Calculated properties

hexagonal Sr-Nb-Sn compound SrNb6Sn6 (P6/mmm) by r2SCAN -> interband contribution to ε_2 at 3 eV 14, interband contribution to ε_2 at 5 eV 12
orthorhombic Mg-Rh-Pt compound Mg5RhPt6 (Immm) by r2SCAN -> interband contribution to ε_2 at 3 eV 11, interband contribution to ε_2 at 5 eV 6.0
orthorhombic Sr-Cu-Ag compound Sr4CuAg3 (Pmm2) by r2SCAN -> interband contribution to ε_2 at 3 eV 3.8, interband contribution to ε_2 at 5 eV 2.0
orthorhombic Y-Zr-Ir compound YZr3Ir2 (Pmc21) by r2SCAN -> interband contribution to ε_2 at 0.5 eV 56, interband contribution to ε_2 at 0.75 eV 34, interband contribution to ε_2 at 1 eV 25, interband contribution to ε_2 at 1.25 eV 22, interband contribution to ε_2 at 1.5 eV 20, interband contribution to ε_2 at 2 eV 19
tetragonal Nb-Pd compound Nb5Pd2 (I4/mmm) by r2SCAN -> interband contribution to ε_2 at 3 eV 23, interband contribution to ε_2 at 5 eV 13
orthorhombic V-Mo-Ir compound V6MoIr (Amm2) by r2SCAN -> interband contribution to ε_2 at 0.5 eV 92, interband contribution to ε_2 at 0.75 eV 73, interband contribution to ε_2 at 1 eV 54, interband contribution to ε_2 at 1.25 eV 44, interband contribution to ε_2 at 1.5 eV 37, interband contribution to ε_2 at 2 eV 28
orthorhombic Sc-Pd-Pt compound Sc6Pd5Pt (Immm) by r2SCAN -> interband contribution to ε_2 at 3 eV 3.9, interband contribution to ε_2 at 5 eV 15
tetragonal Ni-V-Ga compound Ni2VGa (I4/mmm) by r2SCAN -> interband contribution to ε_2 at 0.5 eV 70, interband contribution to ε_2 at 0.75 eV 47, interband contribution to ε_2 at 1 eV 34, interband contribution to ε_2 at 1.25 eV 22, interband contribution to ε_2 at 1.5 eV 17, interband contribution to ε_2 at 2 eV 20
tetragonal Y-Hf-Co compound YHf2Co2 (I4/mmm) by r2SCAN -> interband contribution to ε_2 at 3 eV 16, interband contribution to ε_2 at 5 eV 9.5
tetragonal Pd4BiAs2 (palladium bismuth arsenide) (P42/mnm) by r2SCAN -> interband contribution to ε_2 at 3 eV 12, interband contribution to ε_2 at 5 eV 9.1
ZrRuAl3 (Pm-3m) by r2SCAN -> interband contribution to ε_2 at 3 eV 15, interband contribution to ε_2 at 5 eV 11
orthorhombic LaNi2GeN (Cmcm) by r2SCAN -> interband contribution to ε_2 at 0.5 eV 59, interband contribution to ε_2 at 0.75 eV 37, interband contribution to ε_2 at 1 eV 28, interband contribution to ε_2 at 1.25 eV 24, interband contribution to ε_2 at 1.5 eV 24, interband contribution to ε_2 at 2 eV 14
tetragonal V-Fe-Ru compound V2FeRu (P4/mmm) by r2SCAN -> interband contribution to ε_2 at 3 eV 32, interband contribution to ε_2 at 5 eV 11
cubic Sc-Pd-Bi compound ScPd2Bi (Fm-3m) by r2SCAN -> interband contribution to ε_2 at 0.5 eV 32, interband contribution to ε_2 at 0.75 eV 33, interband contribution to ε_2 at 1 eV 28, interband contribution to ε_2 at 1.25 eV 26, interband contribution to ε_2 at 1.5 eV 37, interband contribution to ε_2 at 2 eV 15
Sr2Pd3AuBi4 (P-4m2) by r²SCAN+rVV10 -> interband contribution to ε_2 at 3 eV 8.8, interband contribution to ε_2 at 5 eV 6.6
orthorhombic Zn-Ga-Al compound Zn5Ga2Al (Pbam) by r2SCAN -> interband contribution to ε_2 at 0.5 eV 116, interband contribution to ε_2 at 0.75 eV 58, interband contribution to ε_2 at 1 eV 29, interband contribution to ε_2 at 1.25 eV 16, interband contribution to ε_2 at 1.5 eV 13, interband contribution to ε_2 at 2 eV 29